First-principles data

1. Ga2TeSe4 (I4/m): HSE06 calculated energy gap 2.22 eV
2. K2HgNiF6 (Fm-3m): r2SCAN+U calculated density 4.87 g/cc, energy relative to competing phases 29 meV per atom
3. LiCoAsO4 (lithium cobalt arsenate) (Imma, No. 74): r2SCAN+U largest site-resolved magnetic moment 2.61 μ_B, μ0M 0.00 T, energy of the lowest non-ferromagnetic order relative to the ferromagnetic state -9 meV per magnetic atom
4. ClO3Sr2V (P4/nmm, No. 129): r2SCAN (remark: the magnetic order is undecided) magnetic moment 0.00 Bohr magnetons per atom
5. Ra2MnSiO6 (Pmc21): r2SCAN+U calculated density 6.51 g/cc, energy relative to competing phases 54 meV per atom
6. Sc-Pt-In compound Sc2PtIn (P4/mmm, No. 123): r2SCAN formation energy -0.92 eV atom⁻¹
7. ordered Cs1.5Li1.5As (R-3m, No. 166): r2SCAN indirect-exciton binding energy Eb with phonon screening included 0.0407 eV, phonon-screened binding energy Eb of the lowest-energy exciton 0.0407 eV, phonon-screened radius of the lowest exciton 15.8 Å, relative lowering of the ground-state exciton binding energy by lattice polarization 59 %, ħω_ph at 90% of cumulative ionic screening 24 meV
8. CsCuBeS2 (cesium copper beryllium sulfide) (Cmme, No. 67): HSE06 calculated minimum vertical gap between the valence and conduction bands 2.88 eV